DFT results

compound & symmetry & system & method & specific surface energy [J m⁻²] \\
\hline
K$_2$CdTe$_2$(110) & Ibam & - & r2SCAN+rVV10 & 0.29 \\
RbBa2Ca2H9 & R-3m & (10-11) surface & r2SCAN+rVV10 & 0.50 \\